DFT results

According to r2SCAN on r2SCAN+rVV10 geometries, a Cl atom (bonded to Mo, and to In of the surface) of intact adsorbed MoO2Cl2 on bare In0.5Ga0.5As(110) (coverage 0.69 per nm²) (remark: the alloy is an ordered stand-in) has a Bader charge of Cl (ground state) of -0.63 e, a Bader charge of Cl (with the core hole, counting its charge) of -0.01 e and an adsorbate's gain of Bader electrons with the core hole (which overstates the charge transfer) of 0.33.
At the DFT-r2SCAN level, Clᵢ diffusion in RuO₂ (space group P4₂/mnm) (stable configuration: substitutional Cl plus the O it ejects, evaluated at the highest-energy saddle for three-dimensional diffusion, 6 O and 3 Ru around Cl, host O shifted out of lattice positions) (remark: run without spin, though r2SCAN would give the crystal moments) shows a Bader charge of Cl of -0.07 e and a Bader volume of Cl of 12.6 Å³.
According to DFT-r2SCAN, the bound Cl–vacancy pair, with the vacancy on the C site, in Ti₂AlC (space group P6₃/mmc) (Cl coordinated by 6 Ti) has a Bader charge of Cl of -1.19 e and a Bader volume of Cl of 15.9 Å³.
At the r2SCAN on r2SCAN+rVV10 geometries level, a Cl atom (bonded to Ta of the surface) of reacted SiH3Cl (split into SiH2 (on N and Ta), H (on Ta) and Cl (on Ta)) on distorted form of the adsorbate-free c-TaN(100) surface (adsorbed at an areal density of 0.65/nm²) (remark: the thin slab distorts; the surface is metastable, as it has a lower form; other products may be lower) shows a Bader charge of Cl (ground state) of -0.66 e, a Bader charge of Cl (with the core hole, counting its charge) of -0.01 e and an adsorbate's gain of Bader electrons with the core hole (which overstates the charge transfer) of 0.42.